Computed values

We ran DFT (r2SCAN) on an Al antisite on the N site in wurtzite AlN (P6_3mc) (spin state with total moment 2 μB for defect charge +2 and 3 μB for defect charge +1) and found that its configuration coordinate displacement ΔQ for the +2/+1 transition is 3.77 amu^½ Å and its largest single-atom relaxation between charge states +2 and +1 is 0.47 Å. We ran r²SCAN ΔSCF on r²SCAN+rVV10 geometries on an F atom (bonded to C, and to Ru of the surface) of intact adsorbed CF2 on Ru(0001), with a quarter layer of O in hcp hollows (2×2) (coverage 0.99 per nm²) (remark: not checked against measurements; at best metastable, as a reacted form is lower) and found that its F 1s BE shift (after adding the work function of the surface without adsorbates, reference: F attached to C in CF2 vapor) is -4.87 eV, its F 1s BE shift, initial-state part (adsorbate-free surface WF added, reference: F bonded to C in gas-phase CF2) is -0.91 eV and its electronic relaxation part of the work-function-corrected fluorine 1s XPS shift vs. F attached to C in CF2 vapour (Φ of the adsorbate-free surface added) is -3.96 eV. We ran ωB97M-V/SMD//B3LYP-D4 on breaking of the silicon-oxygen (Si-O) bond of Si(CH2NH2)(OH)2-OSiH3, a cluster model of a low-k film or a silane monolayer, by the F⁻ anion in water (plus 3 explicit H2O, etchant conc. 1 M, proceeding associatively on a path other than the lowest found) (remark: this method missed its lab check) and found that its ΔG‡ at 25 °C (maximum rise in G from the reactants or any prior minimum) is 60.3 kJ mol⁻¹. We ran LAK on r²SCAN geometries on an O atom (bonded to 4 In; 3.44 Å from the defect) at an O vacancy with one H 4.2 Å away (charge -1; as H on metal; the missing O was bonded to 1 In and 2 Ga; the metals nearest to the vacant site are Zn at 1.7 Å, In at 1.8 Å, In at 2.3 Å, In at 2.4 Å and Ga at 3.5 Å) in a-In–Ga–Zn–O with cation ratio In:Ga:Zn = 4:1:1 (remark: such values missed their lab check; a learned potential made the glass; metals trap two of the electrons, and in HSE06 such forms are almost never as stable as charge +1) and found that its C_Q (e²qQ/h) of ¹⁷O is 0.68 MHz. When Si on Hf's site next to W on Hf's site in HfZrO4 (Pc) (polar orthorhombic phase, Hf and Zr in alternate (001) planes, charge +2, C1 symmetry, local vibrational mode: the 3rd highest of 3 found about its light atoms) is calculated with DFT (r2SCAN) (remark: its lab check passed, but had no case like this; may lie within the host's longitudinal optical band), the ω_harm is 819 1/cm, the harmonic mode frequency ω (96-site supercell, Brillouin zone sampled at one point) is 844 1/cm and the harmonic LVM frequency ω with ³⁰Si instead of ²⁸Si as the defect Si atom is 809 1/cm. When a P vacancy near the interface of HfO2 on In-terminated InP(001) (2.0 Å into the InP from interface 2, the lower cation-terminated (001) face of InP against HfO2, at a site bonded to 4 In) is calculated with hybrid DFT (HSE06) (remark: one site in one model; this method missed its lab check), the effective electron correlation energy, U_eff, of the defect in charge state +2 is -0.37 eV. We ran LAK on r²SCAN geometries on β-Ga2O3:Re (C2/m) with [Re] = 3.2×10²¹ cm⁻³ (8.33% of the Ga sites) (periodic supercell, dopant charge state q = 0, site next to 6 O, undoped r2SCAN cell parameters, SOC not included) (remark: not checked against measurements; dopant states pin the Fermi level, so the carrier count is an estimate) and found that its E − E_VBM of the second-lowest minority-spin Re d level in the conduction band, band average is 5.54 eV, its second-lowest minority-spin Re d conduction-band level, bottom above the VBM is 5.22 eV, its upper limit of the second-lowest minority-spin rhenium d level inside the conduction band, above the VBM is 5.91 eV, its filling of the second-lowest minority-spin Re d level in the conduction band is 0.0 % and its localisation on Re of the next-to-lowest minority-spin Re d level in the conduction band is 74 %. When the reaction Si-O + H2 → Si-H + H-O of one molecule with one Si-O bond in compacted SiO2 glass (a single typical 1.62 Å bond between the attacked Si (bound to 4 O) and the leaving O (bound to 2 Si, bond angle 137°)) is calculated with transition-state theory on r²SCAN+rVV10 (remark: not checked against measurements; the glass is a bond-switching model; may be several orders of magnitude too high; no tunnelling or back reaction), the log10 of the reaction rate constant k in s⁻¹ at 25 °C, starting from the molecular precursor state beside the bond is -27.3 and the log10(r/s⁻¹) for the per-bond rate r at 25 °C and an equilibrium gas pressure of 1 bar is -41.0. When a Ga atom (bonded to 4 O; 3.61 Å from the defect) at an O vacancy holding one H (charge -1; as H on metal; the missing O was bonded to 3 Ga; nearest metals Ga at 1.9 Å, Ga at 2.1 Å, Ga at 2.4 Å, Ga at 2.7 Å and Ga at 3.4 Å) in amorphous In-Ga oxide (In:Ga = 1:2) is calculated with DFT (r2SCAN) (remark: such values missed their lab check; a learned potential made the glass; it may ionize in a larger cell; metals trap two of the electrons, and in HSE06 such forms are almost never as stable as charge +1; the sign means little, as η is near 1), the C_Q(⁷¹Ga) is -28.4 MHz and the quadrupole asymmetry parameter η is 0.95. When one H2O molecule in non-crystalline GeS2 is calculated with r²SCAN on r²SCAN+rVV10 geometries (remark: not checked against measurements; a learned potential made the glass; in some cells a lower path may be missing, or what the saddle joins is unconfirmed, or the barrier is only a lower bound for its path, or one of the path's saddles is unconfirmed, so the barrier may be too low, or the top is approximate, as no saddle converged), the permeation energy barrier ΔE_perm (top of the easiest pathway through the glass, with the free gas as zero), median value for 5 cells is 0.09 eV and the diffusion energy barrier ΔE_diff (top of the easiest pathway through the glass, with the lowest-energy site as zero), median value for 5 cells is 0.52 eV. When Mo(N(CH3)2)4 adsorbed on Mo(321) precovered with 5.4 Si per nm² (1.67 nm² cell) is calculated with RPBE//rev-vdW-DF2 (remark: the same calculation in rev-vdW-DF2 missed its lab check on clean surfaces), the adsorption energy E_ads (negative = bound) is 0.28 eV. When an O atom (bonded to 3 In at 2.05 to 2.12 Å) in amorphous In-Zn oxide (In:Zn = 2:1) (defect-free, quenched sample 3) is calculated with r²SCAN with semicore states (remark: such values missed their lab check; a learned potential made the glass), the C_Q (e²qQ/h) of ¹⁷O is 3.88 MHz.